Simulation summary

Within PET-OMat-S (machine-learned potential), a Zn atom occupying an Au lattice site (ZnAu) (next to 6 Au and 6 Cu) in Au-Cu compound Au7Cu2 [P-31m, no. 162] (site fraction 1/21) is found to have a substitution energy of -0.47 eV.